First-principles data

HSE06 hybrid DFT predicts that the Ca<sub>2</sub>Pd<sub>2</sub>Bi (100) surface in C2/c (19.4 Å thick layer) (remark: doubtful: this k-mesh is coarse for a metal) has a WF of 2.74 eV.

r2SCAN meta-GGA gives the Ni<sub>2</sub>AgAl<sub>3</sub> (110) surface in P4/mmm (4.1 Å thick layer) a WF of 4.58 eV.

r2SCAN meta-GGA predicts that the Mg<sub>3</sub>Ga (11-20) surface in P-6m2 (9.5 Å thick layer) has a WF of 3.54 eV.

EV93 gives the BaY<sub>2</sub>Ag<sub>3</sub> (110) surface in P4/mmm (5.2 Å thick layer) a WF of 2.36 eV.

SG4 gives a (101) thin film of Th<sub>2</sub>Ge (roughly 12 Å in thickness, outermost Ge sites occupied by Sn) a WF of 3.26 eV.

AM05 gives the Ba<sub>3</sub>Pd<sub>7</sub>In<sub>2</sub> (100) surface in C2/m (9.4 Å thick layer) a WF of 2.77 eV.

DFT (PBEsol) gives the (101) surface of Ti4NiGe3 in I4/mcm (11.0 Å film) a WF of 4.12 eV.

DFT-LDA gives the (11-20) surface of ZnSn2Bi in R3m (6.5 Å film) a WF of 4.36 eV.